| crystal | symmetry | functional | electrons per atom (filled shells, Sn 5p) | band centre from the Fermi level (filled shells, Sn 5p) [eV] |
|---|---|---|---|---|
| Yb5Sn3 | #140 | DFT (r2SCAN) | 3.0 | -1.96 |